Calculations on a V_O–2H complex near the a-SiO2/a-InGaZnO4 interface in model 2 (5.7 Å from interface 2 on the amorphous SiO2 side) with DFT (r2SCAN) (remark: one site in one model; a metastable level in HSE06; the same calculation in HSE06 missed its lab check) yield a transition level above valence band of amorphous InGaZnO4 (+2/0) of 0.60 eV. With hybrid DFT (HSE06), we obtain for a near-interface O vacancy with added NH, for a-Al2O3 on a-InGaZnO4 (6.4 Å from interface 1 on the amorphous InGaZnO4 side) (remark: one site in one model; a metastable level; the glass itself may hold the carrier; the passivant doesn't stay bonded at the defect; this method missed its lab check) a transition level above valence band of amorphous InGaZnO4 (+2/+1) of 2.12 eV.